First-principles data

| Formula | Symmetry | System | Method | Remark | Result |
|---|---|---|---|---|---|
| a-In–Ga–Zn–O with cation ratio In:Ga:Zn = 2:3:1 | - | O atom (bonded to 1 In and 2 Ga; 2.12 Å from the defect) at an O vacancy (charge +2; the missing O was bonded to 1 In, 2 Ga and 1 Zn; nearest metals Ga at 1.9 Å, Ga at 2.2 Å, Zn at 2.3 Å, In at 2.7 Å and Ga at 3.0 Å) | r2SCAN | not checked against measurements; a learned potential made the glass; without the cell's charged background, about 0.2 eV higher per unit of positive charge; with the core hole its sign may differ | initial-state O 1s binding-energy shift (relative to its element's mean in the defect-free film) 0.40 eV; initial-state O 1s binding-energy shift (relative to the same atom without the defect) 0.87 eV |
| amorphous Si3N4 with 4.3 NH2 and 4.3 NH per nm² | - | reaction N-H* + CoCp(CO)2 → N-Co(CO)2* + CpH (CoCp(CO)2 = dicarbonyl(cyclopentadienyl)cobalt), 1.16 nm² cell, gas at 10 Pa | transition-state theory on r2SCAN+rVV10 | this method missed its lab check on sticking probabilities; its edge-sharing tetrahedra may be unusually reactive; one patch of a glass that a learned potential made; the slab has a lower form; with estimated vibrations | log10 of the net rate per site in s⁻¹, ignoring competing reactions (150 °C) -14.7; log10 of the net rate per site in s⁻¹, ignoring competing reactions (250 °C) -12.4; log10 of the net rate per site in s⁻¹, ignoring competing reactions (350 °C) -10.7; log10 of the net rate per site in s⁻¹, ignoring competing reactions (450 °C) -9.6 |
| underdense amorphous InGaZnO4 of density 5.24 g/cm³ | - | Zn atom (bonded to 4 O; 3.48 Å from the defect) at interstitial H (charge +1; as a hydroxyl; nearest metals Zn at 2.7 Å, Zn at 2.7 Å, Zn at 2.7 Å, Zn at 3.5 Å and In at 3.8 Å) | r2SCAN | such values missed their lab check; a learned potential made the glass | quadrupole coupling C_Q of ⁶⁷Zn 28.0 MHz; field-gradient asymmetry η 0.43 |
| [Ru(NH3)2(H2O)4]2+ (solvent: water) | - | six-coordinate octahedral, total spin 0 | ωB97M-V/SMD//B3LYP-D4 with 12 explicit outer waters | - | total intrinsic atomic orbital charge on the outer waters 0.46 e |
| Ag | Fm-3m | Ru substituting for Ag at the (111) coherent twin boundary | RPBE on r2SCAN geometries | not checked against measurements | segregation energy (on the site nearest the fault plane, negative if bound) 0.032 eV; segregation energy (on the lowest site near the fault, negative if bound) 0.016 eV |
| 4-cation-layer free-standing (100) slab of NaCl-type AlN (Fm-3m) | - | pristine surface | r2SCAN+rVV10 | this method missed its lab check | change from the bulk in the spacing between cation layers 1 and 2 (counted from the surface, mean of both faces) -1.8 %; change from the bulk in the spacing between cation layers 2 and 3 (counted from the surface, mean of both faces) 0.8 % |
| uncharged aqueous species [Zr(H2NSO3)(OH)3(H2O)3] | - | capped octahedral, singlet, ligand bound by 1 sulfuryl O; ligand, in any protonation state: sulfamate | B3LYP-D4/C-PCM with 12 explicit outer waters | - | mean bond length from Zr to the ligand's sulfuryl O 2.254 Å; mean bond length from Zr to hydroxide 2.060 Å; mean bond length from Zr to water 2.296 Å; number of hydrogen bonds donated to the outer waters 6; number of hydrogen bonds accepted from the outer waters 6 |
| BaIr2Si2 | P2_1/c | r2SCAN-relaxed structure, b < c < a | r2SCAN | - | mean Fermi velocity 3.94 ×10⁵ m/s |
| reaction [Cd(H2O)7]²⁺ + C3H2O4²⁻ ⇌ [Cd(C3H2O4)(H2O)6] + H2O in aqueous solution | - | ligand, in any protonation state: malonate | PBE0-D3(BJ)/SMD//B3LYP-D4 with no outer waters | the same calculation in ωB97M-V/SMD missed its lab check; the method's mean absolute error on like measurements is 8.8 log units | log10 of the binding constant at 25 °C 9.4 |
| a-In–Ga–Zn–O with cation ratio In:Ga:Zn = 2:1:2 | - | In atom (bonded to 5 O; to 6 O without the defect; 3.62 Å from the defect) at an O vacancy holding one H (charge -1; as H on metal; the missing O was bonded to 2 In and 2 Zn; nearest metals In at 2.2 Å, In at 2.2 Å, Zn at 2.5 Å, Zn at 2.9 Å and Zn at 3.0 Å) | HSE06 on r2SCAN geometries | such values missed their lab check, which had only other elements; a learned potential made the glass; it may ionize in a larger cell; metals trap two of the electrons, and in HSE06 such forms are almost never as stable as charge +1; includes a lasting rearrangement of the glass; the sign means little, as η is near 1 | quadrupole coupling C_Q of ¹¹⁵In 324 MHz |
| tetragonal (P42/nmc) Hf0.5Zr0.5O2 with Sc on 6.25% of the cation sites and compensating vacancies on 1.56% of the O sites | - | clamped to the polar phase's (111) plane at +1% biaxial strain, in its own lowest orientation, one quasi-random Hf15Zr15Sc2O63 cell | r2SCAN+rVV10 | this method missed its lab check; the tetragonal cell is distorted, and is tetragonal only on average; functionals disagree widely | mean static permittivity (at fixed strain) 40.2; static permittivity normal to the film (at fixed strain, with its fourfold axis at about 55° to the film's normal) 30.8; lowest principal static permittivity (at fixed strain) 19.0; middle principal static permittivity (at fixed strain) 37.9; highest principal static permittivity (at fixed strain) 63.6 |
| (Al, Ta) co-doped rutile TiO2 with 1 Al and 1 Ta on Ti sites in 8 formula units | - | lowest-energy configuration found, (101) film coherently strained to RuO2, space group P1 | r2SCAN+rVV10 | not checked against measurements; for one orientation of the dopants | strain energy relative to the stress-free cell 14.2 meV per formula unit; mean in-plane stress (positive if tensile) -4.9 GPa; strain imposed on the film's plane through the basal lattice constant (positive if tensile) -2.50 %; strain imposed on the film's plane through lattice constant c (positive if tensile) 5.04 % |
| gas-phase DEA reaction ClO3 + e⁻ → ClO2⁻ + O | - | - | PBE0-D3(BJ)//ωB97X-D3(BJ) | not checked against measurements | thermochemical threshold energy at 0 K -0.30 eV |
| C in place of one Si atom 0.3 Å below the Si-terminated C49-TiSi2(021) surface | - | axes a < c < b, C relaxes off the site | rev-vdW-DF2 | the real surface would probably be partly covered by its own adatoms | height of C above the clean surface's top atoms -1.03 Å; displacement of C from the lattice site 1.86 Å; distance from C to the nearest Si 1.91 Å; distance from C to the nearest Ti 2.02 Å; Bader charge of C -1.94 e; largest displacement of a host atom 0.23 Å |
| Al–N(CH3)3 bond cleavage, Al(N(CH3)3)* → Al* + N(CH3)3*, on Al/Sc-terminated Al3Sc (111) | - | - | rev-vdW-DF2 | this method missed its lab check | activation barrier from the adsorbed reactant 0.62 eV |
| amorphous GaZnO_x (Ga/Zn = 2/1) | - | O atom (neighbours Ga at 1.80 Å (which has 4 O), Ga at 1.85 Å (4 O), Zn at 2.00 Å (4 O); 3.36 Å from the defect) at an O vacancy (charge +2; the missing O was bonded to 2 Ga and 1 Zn; nearest metals Zn at 2.6 Å, Ga at 2.9 Å, Ga at 3.0 Å, Ga at 3.1 Å and Ga at 3.2 Å) | r2SCAN ΔSCF | not checked against measurements; a learned potential made the glass; without the cell's charged background, about 0.2 eV higher per unit of positive charge | core-level O 1s binding-energy shift (relative to its element's mean in the defect-free film) 0.10 eV |
| rutile GeO2 | P42/mnm | N on O's site, charge 0, spin 1/2, about C2v symmetry, nucleus: Ge with 5 O at 1.88 to 1.89 Å and 1 N at 1.93 Å, 1.93 Å from the atom with the most spin | HSE06 | - | quadrupole coupling eQVzz/h of ⁷³Ge -15.2 MHz; field-gradient asymmetry η 0.35; net spin on the atom (in its Voronoi cell) -0.007 electrons; net s spin on the atom (in its PAW sphere) -0.005 electrons; net p spin on the atom (in its PAW sphere) -0.009 electrons |
| NiAl | Pm-3m | free-standing 1.15 nm diameter [110] nanowire, 36 atoms per repeat, as Al18Ni18 | PBEsol on rescaled r2SCAN geometries | not checked against measurements | excess energy over the bulk crystal (0 K) 0.602 eV/atom; excess energy per nominal surface area (0 K) 2.37 J/m² |
| the reaction Zn(C2H5)F* → ZnF* + C2H5* on Rh(111) | - | - | harmonic transition-state theory on rev-vdW-DF2 | this method missed its lab check on barriers; the saddle is mainly another motion than the bond's breaking | log10 of the forward rate constant in s⁻¹ (200 °C) 9.9; log10 of the forward rate constant in s⁻¹ (300 °C) 10.3; log10 of the forward rate constant in s⁻¹ (400 °C) 10.6; log10 of the backward rate constant in s⁻¹ (300 °C, per site at unit coverages) 4.8; log10 of the reaction probability per collision from the gas (300 °C) 0.0 |
| cubic CdS | F-43m | Zn in an interstitial position (Zn_i) | HSE06 + a hydrogenic model with r2SCAN's band mass | a lower state may be missing; this method missed its lab check | transition level above valence band (+2/+1) 2.00 eV; transition level below conduction band (+2/+1) 0.11 eV; transition level above valence band (+1/0) 2.08 eV; transition level below conduction band (+1/0) 0.03 eV |
| AlN with 4.17% cation-site Sc doping in the layered-hexagonal (h-BN-type) phase, layers held planar | - | zero pressure, one Al46Sc2N48 SQS | LDA | - | lattice constant a 3.294 Å; lattice constant c 4.116 Å |
| WC | P-6m2 | freestanding nanowire (growth direction [10-10], diameter 0.83 nm), longitudinal transport at 300 K, one 26-atom W13C13 unit per period | PBEsol + non-self-consistent spin-orbit coupling on rescaled r2SCAN geometries | not checked against measurements; the k-mesh may miscount a channel; run without spin, though it may be magnetic | ballistic conductance (Fermi level shifted by -0.2 eV) 2.14 G₀; ballistic conductance (Fermi level shifted by -0.1 eV) 2.53 G₀; ballistic conductance (Fermi level shifted by +0.1 eV) 1.71 G₀; ballistic conductance (Fermi level shifted by +0.2 eV) 2.04 G₀ |
| polar dissociation of an isolated Ca(O2CH)2 molecule to Ca(O2CH)⁺ and O2CH⁻ by electron impact | - | - | ωB97M-V//ωB97X-D3(BJ) | not checked against measurements | thermochemical threshold energy at 0 K 7.76 eV |
| a-In–Ga–Zn–O with cation ratio In:Ga:Zn = 5:1:6 | - | O atom (bonded to 1 In, 1 Ga and 2 Zn; 3.45 Å from the defect) at interstitial H (charge +1; as a hydroxyl; nearest metals Zn at 2.6 Å, Ga at 2.7 Å, Zn at 2.8 Å, Zn at 2.8 Å and In at 2.9 Å) | HSE06 on r2SCAN geometries | such values missed their lab check; a learned potential made the glass | quadrupole coupling C_Q of ¹⁷O -2.01 MHz |
| wurtzite GaN with Mg on 16.7% of the cation sites and Hf on 16.7% of the cation sites | - | (0001) film at +2% biaxial strain, one quasi-random Ga32Mg8Hf8N48 cell | r2SCAN+rVV10 | not checked against measurements | longitudinal sound speed along c at open circuit 6.30 km/s |
| an extra Mg atom in hydrogenated amorphous silicon carbide (SiC:H) with 42% H | - | charge 0, mean over cells' lowest sites | PBEsol on r2SCAN geometries | not checked against measurements; the glass is a bond-switching model | solution energy (against bulk Mg) 1.01 eV; solution energy (against a free Mg atom) -0.70 eV |
| free pair of neutral ruthenium and iodine atoms | - | pair energy minus the sum of the isolated-atom energies, lowest state found | scalar-relativistic Hartree-Fock | not checked against measurements | interaction energy (0.35 Å apart) 8856.2 eV; interaction energy (0.4 Å apart) 6114.6 eV; interaction energy (0.45 Å apart) 4421.5 eV; interaction energy (0.5 Å apart) 3295.3 eV; interaction energy (0.6 Å apart) 1888.5 eV; interaction energy (0.7 Å apart) 1092.2 eV |
| indium-doped wurtzite Ga0.75Sc0.25N (12.5% of cation sites) | - | zero pressure, one Ga30Sc12In6N48 SQS | r2SCAN+rVV10 | - | mean Bader charge of Ga 1.65 e; mean Bader charge of In 1.55 e; mean Bader charge of Sc 1.90 e; mean Bader charge of N -1.70 e |
| gas-phase dissociation SiMe2(OSiMe3)⁻ → SiMe(OSiMe3) + CH3⁻ | - | - | ωB97M-V//ωB97X-D3(BJ) | not checked against measurements | dissociation energy at 0 K 3.27 eV |
| F-terminated m-HfO2(-111) (18.3 F nm⁻²) | - | reaction Hf(Me2amd)2* + 2 F* → Hf vacancy + HfF2(Me2amd)2(g) (Me2amd = N,N'-dimethylacetamidinate) at a top Hf atom (originally bonded to already come out onto the surface, 6.3 Å from its site, and has 6 F), restructured surface, 1.31 nm² supercell | HSE06-D3(BJ)//r2SCAN+rVV10 | not checked against measurements; includes a rearrangement of the surface; the surface has many rebuilt forms, and lower ones may exist; the surface is metastable, as it has a lower form | desorption energy of the etch product 4.14 eV |
| diamond cubic Si | - | complex formed by a substitutional C dopant and a substitutional Zn dopant (CSi–ZnSi), charge -2, atom: Zn with 1 C at 2.17 Å and 3 Si at 2.41 to 2.42 Å, part of the defect | PBEsol ΔSCF on r2SCAN geometries | such values missed their lab check, which had only other elements; one k-point can split like atoms by about 0.3 eV | core-level Zn 2p binding-energy shift (relative to Zn on Si's site at charge -2) 0.11 eV |
| a-In–Ga–Zn–O with cation ratio In:Ga:Zn = 3:1:2 | - | O atom (bonded to 3 In and 1 Zn; 3.03 Å from the defect) at an O vacancy holding one H (charge +1; as H on metal; the missing O was bonded to 2 In and 1 Ga; nearest metals In at 2.0 Å, In at 2.4 Å, Ga at 2.4 Å, Ga at 3.2 Å and Zn at 3.5 Å) | r2SCAN | such values missed their lab check; a learned potential made the glass | quadrupole coupling C_Q of ¹⁷O -2.69 MHz; field-gradient asymmetry η 0.20 |